1. monoclinic Al$_{2}$Ga$_{3}$InN$_{6}$ in Cm, substitutional Mn on the Al site (site 1 of 2), 16.7% Mn: DFT (PBE) total magnetization of the cell 4 Bohr magnetons, max. atomic spin moment m$_{s}$ 3.090 Bohr magnetons
2. WSeS, freestanding sheet: Stillinger-Weber (force field) highest Γ-point phonon frequency of the simulation cell 475.1 1/cm
3. PtNiGe2 in P21/m, (010) surface, 7.2 Å film: DFT (PBEsol) mean nearest-neighbor separation 2.366 Å, vertical distance between the film's topmost and bottommost nuclei 5.533 Å, shortest interatomic distance d$_{min}$ 2.305 Å
4. orthorhombic Ru$_{2}$CoHf$_{3}$B$_{3}$ in Amm2: DFT (PBEsol) average bond length from Co to its 12 closest atoms 2.570 Å
5. Si9Ge3N16 in P1, neutral Ge-on-Si antisite (site 4 of 9), 28-atom cell, from the pure elements: MACE-MPA-0 (machine-learned potential) ΔE$_{f}$ 2.5 eV
6. tetragonal BiInCuZr in P4/nmm: PET-OMat-S (machine-learned potential) bulk modulus 87 GPa
7. orthorhombic ZrSi$_{2}$ in Fddd, neutral Zr vacancy defect, 36-atom cell: DFT (PBE) average DOS within approximately ±0.4 eV of the Fermi level 0.410 states/eV per atom
8. Sc2GeHfO7 in Cm: BLYP theoretical E$_{gap}$ 4.4 eV
9. orthorhombic NiPtFe$_{2}$ in Pmmm, (110) facet, 4.2 Å film: DFT (PBEsol) mean nearest-neighbor separation 2.433 Å, vertical distance between the film's topmost and bottommost nuclei 2.156 Å, shortest interatomic distance d$_{min}$ 2.393 Å
10. tetragonal WNiSr$_{2}$O$_{6}$, substitutional F on the O site (6-fold site), 1 in 18: DFT (PBEsol) lattice constant a 5.502 Å, lattice constant c 8.083 Å, average distance from the dopant site to its 2 nearest neighbors 2.188 Å, ΔV$_{atom}$/V$_{atom}$ 1.579 %
11. brookite TiO2 in Pbca, (010) surface, 13.9 Å film: rigid-ion Morse (force field) γ$_{surf}$ 2.0 J m⁻²; vs experiment: TiO2 (brookite, Pbca): mean surface energy 1 J/m² (calorimetry)
12. cubic Al$_{2}$Rh in Fm$\bar{3}$m, substitutional Si on the Al site, 1 in 16: DFT (PBEsol) (remark: doubtful) energy of substitution -0.1 eV
13. monoclinic SnGeTe$_{2}$ in Cm, (010) facet, 8.6 Å film: DFT (PBEsol) γ$_{surf}$ 0.3 J m⁻²
14. cubic InAu$_{2}$Lu in Fm$\bar{3}$m: DFT (PBE) lattice constant a 6.934 Å, calculated density 13.62 g/cm^3, mean nearest-neighbor separation 3.002 Å, shortest interatomic distance d$_{min}$ 3.002 Å; vs experiment: a = 6.822 Å (Heusler type, 298 K, cubic cell doubled relative to CsCl cell)
15. rhombohedral NiPd in R$\bar{3}$m, substitutional In on the Pd site, 12.5% In: DFT-LDA average DOS within approximately ±0.4 eV of the Fermi level 1.406 states/eV per atom, spin polarisation in the vicinity of the Fermi level -50.80 %, max. atomic spin moment m$_{s}$ 0.649 Bohr magnetons
16. BaSrO2 in P4/mmm, (110) surface, 10.9 Å film: PET-OMAD-S (machine-learned potential) γ$_{surf}$ 0.4 J m⁻²